- a free-standing (010) film of 6 cation layers cut from polar orthorhombic (Pca21) HfO2, polar axis c, with 2 × (O replaced by 2 F) on each face per 26 Å² cell: r²SCAN+rVV10 (remark: not checked against measurements; the bare film is only metastable; it may have no barrier to the lower form; only metastable) substitution energy per O replaced with 2 F, relative to the clean slab, with HF as reactant and H2O as by-product (negative if exothermic) -2.765 eV, ionisation potential shift relative to the clean slab (measured from the bulk valence band maximum, averaged over the two faces) -0.17 eV